Computed values

Formula, Space group, Case, Method, Result
(110) zinc-blende CdS surface, "F-43m, No. 216", 10.3 Å thick, PBEsol, mean NN distance 2.477 Å; separation of the film's two opposite outermost atomic planes 8.540 Å; minimum interatomic distance 2.442 Å
BiSbSeTe2, "R3m, No. 160", -, PBE+D3(BJ), average volume per atom 30.5 A^3/atom
NaAgO, I4/mmm, "(110) surface, 19.9 Å film", PBEsol, electron affinity χ 2.59 eV
SnSi, F-43m, -, PBE, average volume per atom 27.9 A^3/atom